Calculated properties

crystal  space group  theory  theoretical E_gap [eV]
AlCa₂NbO₆  R3̄  r2SCAN  3.97
RbZn3GaS5  C2  HSE06  3.40